Calculated properties

formula, system, functional, remark, "product-complex free energy at 25 °C, referenced to the free reactants [kJ mol⁻¹]"
"breaking of the Si-N bond in a cluster model of SiCN, SiF3-N(CH3)SiH3, on reaction with OH⁻ in the aqueous phase", "3 further explicit waters, etchant at 1 mol/L, associative path", DLPNO-CCSD(T)/CBS//B3LYP-D4 plus ωB97M-V/SMD solvation, this method missed its lab check, -95.5
the aqueous cleavage of the Si-P bond of SiF3-PH2 (a cluster model of phosphorus-doped silicon) by water, "3 further explicit waters, in pure water, associative path", DLPNO-CCSD(T)/CBS//B3LYP-D4 plus ωB97M-V/SMD solvation, this method missed its lab check, -48.3
Ti-N bond breaking by aqueous H3PO4 etchant on surface-oxidized Ti nitride (surface cluster model TiF3-NH2), "3 further explicit waters, etchant at 1 mol/L, a path on which the metal first binds the new group", r2SCAN-D4/SMD//B3LYP-D4, this method missed its lab check; includes the metal's uptake of water; the metal may hold too few waters, -149.8
H3PO4 attack on a TaO(OH)2-OTaO(OH)2 cluster representing Ta2O5 with Ta–O bond rupture in aqueous medium, "no further explicit waters, etchant at 1 mol/L, a path on which the metal first binds the new group", r2SCAN-D4/SMD//B3LYP-D4, "this method missed its lab check; includes the metal's uptake of water; the metal may hold too few waters; forms with a further bridge, which can be much lower, were left out", -29.3
"aqueous cleavage of the In-O bond of In(OH)2(H2O)-OGa(OH)2(H2O) (a cluster model of an oxide of In, Ga, Zn or Sn, such as IGZO or ITO) by oxalic acid", "3 further explicit waters, etchant at 1 mol/L, a path on which the metal first binds the new group", ωB97M-V/C-PCM//B3LYP-D4, "this method missed its lab check; includes the metal's uptake of water; the metal may hold too few waters; forms with a further bridge, which can be much lower, were left out", -69.1
"Si–O bond scission in SiF3-OSiH3, a molecular model of SiO2, via acidic hydrolysis with H3O⁺ in water", "4 further explicit waters, etchant at 1 mol/L, associative path", PBE0-D3(BJ)/SMD//B3LYP-D4, "this method missed its lab check; probably too high, as the hydronium must stay beside the bond", 41.8
aqueous reaction of HCl with Si(NH2)3–NH2 (a molecular model of silicon nitride) to cleave the Si–N linkage, "3 further explicit waters, etchant at 1 mol/L, its parts already together, direct path with no adduct", PBE0-D3(BJ)/SMD//B3LYP-D4, this method missed its lab check, -61.5
splitting of the germanium–oxygen bond in GeH3-OH by an F⁻ ion in water, "3 further explicit waters, etchant at 1 mol/L, associative path", LC-ωPBE-D3(BJ)/SMD//B3LYP-D4, this method missed its lab check, 91.7
aqueous-phase scission of the Si–Si bond in Si(OH)3-Si(OH)3 (a molecular model of silicon) by HF, "3 further explicit waters, etchant at 1 mol/L, associative path", PBE0-D3(BJ)/SMD//B3LYP-D4, this method missed its lab check, -120.4
Ga–P oxidation by H2O2(aq) in GaP modeled as the Ga(OH)2(H2O)-PH2 cluster, "2 further explicit waters, etchant at 1 mol/L, multistep oxidation", PBE0-D3(BJ)/SMD//B3LYP-D4, this method missed its lab check; includes the metal's uptake of water; the metal may hold too few waters, -340.2
Si–Si bond cleavage in the silicon cluster model SiH2(OH)-SiH3 by HF2⁻ in the presence of NH4⁺ in aqueous solution, "3 further explicit waters, etchant at 1 mol/L, its parts already together, associative path", PBE0-D3(BJ)/SMD//B3LYP-D4, this method missed its lab check, -85.1
the aqueous cleavage of the Hf-O bond of Hf(OH)2F-OHf(OH)3 (a cluster model of HfO2) by H3PO4, "3 further explicit waters, etchant at 1 mol/L, a path on which the metal first binds the new group", r2SCAN-D4/SMD//B3LYP-D4, "this method missed its lab check; includes the metal's uptake of water; the metal may hold too few waters; forms with a further bridge, which can be much lower, were left out", -124.6